Simulation summary

Within rev-vdW-DF2//r2SCAN+rVV10, the etch step (*Ge)3GeF + HF(g) → (*Ge)2GeF2 + *GeH (HF breaking the Ge-Ge back bond) on Ge(111), with one F on each top Ge atom (1.25 nm² cell) (remark: r2SCAN+rVV10 missed its lab check on barriers; a structure isn't fully relaxed) is found to have an E$_{TS}$ (relative to separated reactants) of 1.53 eV.